DFT results

tetragonal Hf4ZrN4 (I4/m)
functional: r2SCAN
lattice constant a: 7.203 Å
lattice parameter c: 4.504 Å

trigonal Zr6CuGa2 (P31m), germanium dopant on a gallium site (GeGa), 1 in 12
functional: r2SCAN
lattice constant a: 7.781 Å
lattice parameter c: 3.466 Å
average nearest-neighbor distance at the 9-coordinate dopant site: 2.906 Å
volume change per atom: -0.083 %

tetragonal Y4RuPt3 (P4/mmm)
functional: r2SCAN
lattice constant a: 3.455 Å
lattice parameter c: 13.87 Å

orthorhombic Pt3Cu5 (Cmmm), zinc dopant on a copper site (ZnCu) (site 1 of 3), 1 in 20
functional: r2SCAN
lattice constant a: 7.256 Å
cell parameter along the b axis: 7.565 Å
lattice parameter c: 3.810 Å
average nearest-neighbor distance at the 12-coordinate dopant site: 2.644 Å
volume change per atom: 0.356 %

6R-TaS2 (R3m)
functional: r2SCAN+D3(BJ)
lattice constant a: 3.339 Å
lattice parameter c: 35.81 Å
experimental value: a = 3.335, c = 35.85 Å (hR6, hexagonal cell)

ScIn3GaN5 (R3m), Al substituting for In (site 1 of 3), 1 in 9
functional: r2SCAN
lattice constant a: 3.419 Å
lattice parameter c: 41.81 Å
average nearest-neighbor distance at the 4-coordinate dopant site: 1.913 Å
volume change per atom: -2.758 %

Mg2Cr2O7, film with its surfaces parallel to the (110) planes, about 15 Å thick (on the ordered crystal's own axes)
functional: PBEsol
lattice constant a: 4.917 Å
cell parameter along the b axis: 5.331 Å
average nearest-neighbor distance ⟨dNN⟩: 1.749 Å
thickness d from the bottommost to the topmost atom: 14.16 Å

orthorhombic SrAg4 (Fmmm)
functional: PBEsol
lattice constant a: 6.070 Å
cell parameter along the b axis: 6.090 Å
lattice parameter c: 12.09 Å
crystallographic density Dx: 7.716 g/cm³
average nearest-neighbor distance ⟨dNN⟩: 2.818 Å
average distance between Sr and its 16 nearest neighbours: 3.513 Å

cubic V6IrAl (Pm-3), ruthenium dopant on an iridium site (Ru_Ir), 1 in 4
functional: r2SCAN
lattice constant a: 4.758 Å
average nearest-neighbor distance at the 12-coordinate dopant site: 2.650 Å
volume change per atom: -0.145 %

orthorhombic Ta2O5 (Pmmn), antimony dopant on a tantalum site (SbTa), 6.25% Sb
functional: HSE06
lattice constant a: 3.838 Å
cell parameter along the b axis: 12.99 Å
lattice parameter c: 3.856 Å
average nearest-neighbor distance at the 6-coordinate dopant site: 1.975 Å
volume change per atom: -0.244 %

CaPtIn5 (P4/mmm), Co substituting for Pt, 1 in 4
functional: r2SCAN
lattice constant a: 4.670 Å
lattice parameter c: 7.509 Å
average nearest-neighbor distance at the 8-coordinate dopant site: 2.701 Å
volume change per atom: -1.468 %

η-carbide-type Ti3Cu3O, bismuth dopant on a titanium site (BiTi), 1 in 12
functional: r2SCAN
lattice constant a: 11.30 Å
average nearest-neighbor distance at the 2-coordinate dopant site: 2.674 Å
volume change per atom: 3.725 %

MgCu2SiS4 (Pmn21), Ca substituting for Mg, 1 in 4
functional: r2SCAN
lattice constant a: 7.704 Å
cell parameter along the b axis: 6.382 Å
lattice parameter c: 6.170 Å
average nearest-neighbor distance at the 4-coordinate dopant site: 2.691 Å
volume change per atom: 1.745 %

rhombohedral BeTe (R-3m), bismuth dopant on a tellurium site (BiTe), 1 in 26
functional: r2SCAN+D3(BJ)
lattice constant a: 3.931 Å
lattice parameter c: 20.90 Å
average nearest-neighbor distance at the 4-coordinate dopant site: 2.541 Å
volume change per atom: -0.239 %

orthorhombic Hf6Zr2CN7 (Pmmm), oxygen dopant on a nitrogen site (ON) (site 5 of 5), 1 in 14
functional: r2SCAN
lattice constant a: 4.556 Å
cell parameter along the b axis: 4.561 Å
lattice parameter c: 9.122 Å
average nearest-neighbor distance at the 6-coordinate dopant site: 2.371 Å
volume change per atom: 0.188 %

tetragonal AgCu4Al2 (I4/mmm)
functional: r2SCAN
lattice constant a: 2.995 Å
lattice parameter c: 20.36 Å
crystallographic density Dx: 7.567 g/cm³
average nearest-neighbor distance ⟨dNN⟩: 2.541 Å
minimum distance between any two atoms: 2.508 Å

NaCaCoH6 (F-43m)
functional: r2SCAN
lattice constant a: 6.943 Å

MgY4AuZn2 (R-3m), Mn substituting for Mg, 1 in 4
functional: r2SCAN
lattice constant a: 5.109 Å
lattice parameter c: 25.11 Å
average nearest-neighbor distance at the 14-coordinate dopant site: 3.309 Å
volume change per atom: -0.690 %

monoclinic AgNCO (P21/m), indium dopant on a silver site (InAg), 1 in 8
functional: rVV10
lattice constant a: 3.289 Å
cell parameter along the b axis: 6.733 Å
lattice parameter c: 5.630 Å
average nearest-neighbor distance at the 2-coordinate dopant site: 2.696 Å
volume change per atom: 3.277 %

trigonal ZnO (P3m1), lithium dopant on a zinc site (LiZn), 1 in 18
functional: r2SCAN
lattice constant a: 3.228 Å
lattice parameter c: 5.213 Å
average nearest-neighbor distance at the 4-coordinate dopant site: 1.972 Å
volume change per atom: -1.037 %

trigonal MgZrPd (P31m)
functional: r2SCAN
lattice constant a: 7.395 Å
lattice parameter c: 3.605 Å

chalcopyrite CdSiAs2, thallium dopant on a cadmium site (TlCd), 1 in 8
functional: r2SCAN
lattice constant a: 5.970 Å
lattice parameter c: 10.90 Å
average nearest-neighbor distance at the 4-coordinate dopant site: 2.765 Å
volume change per atom: 1.363 %

rhombohedral Ni3Si4 (R-3m), germanium dopant on a silicon site (GeSi) (6-fold site), 1 in 16
functional: r2SCAN
lattice constant a: 3.624 Å
lattice parameter c: 23.73 Å
average nearest-neighbor distance at the 6-coordinate dopant site: 2.445 Å
volume change per atom: 0.696 %

trigonal Ta2Nb4C3N3 (P-3m1), oxygen dopant on a nitrogen site (ON) (next to 6 Ta), 1 in 12
functional: r2SCAN
lattice constant a: 3.150 Å
lattice parameter c: 15.47 Å
average nearest-neighbor distance at the 6-coordinate dopant site: 2.382 Å
volume change per atom: 0.287 %